Computed values

## polar Pca2₁ phase of HfO₂ with 12.5 cat.% Ce, film orientation (111), biaxial strain -2%, one Hf₂₈Ce₄O₆₄ SQS, switching path: uniform, polar ↔ spacer layer swap
r2SCAN+rVV10 results
remark: not checked against measurements
barrier height for polarization switching: 43.1 meV per formula unit
energy difference between the reversed and initial states at fixed dopant positions: 7.7 meV per formula unit
Ps = ΔP/2 along the c axis: 51.1 μC cm⁻²
out-of-plane Ps: 30.5 μC cm⁻²

## Hf₀.₅Zr₀.₅O₂ (polar orthorhombic, No. 29) doped with Sr and W on 6.25% and 6.25% of the cation sites respectively, fully relaxed, one Hf₁₄Zr₁₄Sr₂W₂O₆₄ SQS, uniform shift-across (SA) switching path through Pbcm, O passing through the cation planes
GGA-PBEsol results
remark: not checked against measurements
barrier height for polarization switching: 129.1 meV per formula unit
energy difference between the reversed and initial states at fixed dopant positions: 1.3 meV per formula unit
Ps = ΔP/2 along the c axis: 68.1 μC cm⁻²

## Hf₀.₅Zr₀.₅O₂ (polar orthorhombic, No. 29) doped with Ge and Ce on 6.25% and 6.25% of the cation sites respectively, fully relaxed, one Hf₁₄Zr₁₄Ge₂Ce₂O₆₄ SQS, uniform switching through the tetragonal P4_2/nmc structure
r2SCAN+rVV10 results
remark: not checked against measurements; the path passes a structure below both polar states; probably an upper bound
barrier height for polarization switching: 12.9 meV per formula unit

## polar Pca2₁ phase of ZrO₂ with 12.5 cat.% Ce, (111) layer under equibiaxial strain of -2%, one Zr₂₈Ce₄O₆₄ special quasi-random cell, domain-wall-free polarization reversal through the tetragonal phase
GGA-PBEsol results
remark: not checked against measurements
barrier height for polarization switching: 21.1 meV per formula unit
energy difference between the reversed and initial states at fixed dopant positions: 9.9 meV per formula unit
Ps = ΔP/2 along the c axis: 50.6 μC cm⁻²

## ZrO₂ in the polar orthorhombic Pca2_1 phase, (011)-oriented film under +3% epitaxial (biaxial) strain, coherent switching by the shift-across (SA) path through Pbcm
r²SCAN results
remark: not checked against measurements
barrier height for polarization switching: 147.8 meV per formula unit
Ps = ΔP/2 along the c axis: 75.8 μC cm⁻²

## wurtzite ZnO with Ca on 8.33% of the cation sites, (0001) film at -1% biaxial strain, one quasi-random Zn44Ca4O48 cell, uniform polarization reversal through the layered hexagonal structure
HSE06 on r2SCAN+rVV10 geometries results
remark: not checked against measurements
barrier height for polarization switching: 299.2 meV per formula unit

## polar orthorhombic (Pca21) HfO2 with Sc on 6.25% of the cation sites and compensating vacancies on 1.56% of the O sites, (111) film at +2% biaxial strain, one quasi-random Hf30Sc2O63 cell, uniform polarization reversal through the tetragonal structure
GGA-PBEsol results
remark: not checked against measurements
barrier height for polarization switching: 50.5 meV per formula unit
energy difference between the reversed and initial states at fixed dopant positions: 7.7 meV per formula unit
Ps = ΔP/2 along the c axis: 45.8 μC cm⁻²

## wurtzite Al₀.₆₇Sc₀.₃₃N with C and O substituting for 2.08% and 2.08% of the anions, respectively, σ = 0, Al₃₂Sc₁₆CN₄₆O SQS (one configuration), lowest path found for P reversal of 48 f.u., no constraint on the path
r²SCAN results
remark: not checked against measurements
barrier height for polarization switching: 63.7 meV per formula unit